{"compound": "Ta substituting for W at the (112)[1-10] symmetric tilt grain boundary in C11b WSi2", "system": "substituting on the most compressed W site, one solute atom per 0.82 nm²", "method": "DFT-r2SCAN", "remark": "not checked against measurements", "energy of the segregated solute minus that of the solute on a substitutional site in bulk WSi2 [eV]": 0.03}